Calculated properties

When the (100) surface of Ga2AsSb [P21] (3.8 Å film) is calculated with BEEF-vdW, the valence band maximum below the vacuum level is 4.67 eV. When Sr substituting for Y in YAg2Si2 [I4/mmm] (1 in 5) is calculated with HISS, the DOS near E$_{F}$ (about ±0.4 eV) is 0.187 states/eV per atom. We ran HSE06 hybrid DFT on the (100) surface of Pb3Sn2Se2Te3 [C2/m] (12.8 Å film) and found that its E$_{vac}$ − E$_{CBM}$ is 3.87 eV. When the point defect In$_{\mathrm{Ga}}^{×}$ (site 2 of 2) in orthorhombic In$_{2}$Ga$_{3}$AlAs$_{6}$ [Pmm2, orthorhombic] (supercell size: 48 atoms) is calculated with HSE06 hybrid DFT, the computed maximum gap around the Fermi energy is 0.988 eV and the computed energy gap between occupied and unoccupied states is 0.988 eV. When SrPdAs [P63/mmc] is calculated with HISS, the computed energy gap is 0.00 eV. We ran r2SCAN meta-GGA on the (100) tetragonal Nb$_{5}$Pd$_{2}$ surface [I4/mmm, tetragonal] (4.9 Å thin film) and found that its work function is 3.76 eV. We ran r2SCAN meta-GGA on a neutral Al vacancy in NaAlP2S6 [Fdd2] (40-atom cell) and found that its computed maximum gap around the Fermi energy is 1.532 eV and its computed energy gap between occupied and unoccupied states is 0.359 eV. When the (110) surface of Cs2MnCl6 [Fm-3m] (14.3 Å film) is calculated with DFT (PBEsol), the specific surface energy is 0.11 J/m². We ran SOGGA on Si substituting for Se in wurtzite MgSe [P63mc] (1 in 36) (remark: doubtful: it includes the strain energy of another functional's geometry) and found that its substitution energy E$_{sub}$ is 5.29 eV. When the point defect V$_{\mathrm{Mg}}^{×}$ (12-fold site) in monoclinic CaMg$_{8}$Al$_{4}$ [C2/m, monoclinic] (supercell size: 26 atoms) is calculated with LAK, the DOS near E$_{F}$ (about ±0.4 eV) is 0.374 states/eV per atom. We ran DFT (PBEsol) on tetragonal Ga$_{4}$As$_{3}$Sb [I$\bar{4}$2m, tetragonal] and found that its computed energy gap between occupied and unoccupied states is 0.168 eV. We ran GAM on the (100) tetragonal U$_{2}$Pd$_{2}$Sn surface [P4/mbm, tetragonal] (7.4 Å thin film) and found that its net magnetization is 1.31 μB per atom. When orthorhombic SrLaAu$_{3}$ [Cmcm, orthorhombic] is calculated with r²SCAN+rVV10, the DOS near E$_{F}$ (about ±0.2 eV) is 0.508 states/eV per atom. We ran DFT (PBEsol) on cubic Rh$_{3}$Sn [Pm$\bar{3}$m, cubic] and found that its DOS near E$_{F}$ (about ±0.4 eV) is 1.093 states/eV per atom. We ran HISS on the (100) surface of NaO2Cl [C2/c] (11.6 Å film) and found that its computed lowest direct bandgap is 5.560 eV. When the (11$\bar{2}$0) rhombohedral Ba$_{2}$AgCu surface [R3m, rhombohedral] (9.2 Å thin film) is calculated with HSE06 hybrid DFT, the computed energy gap is 0.00 eV.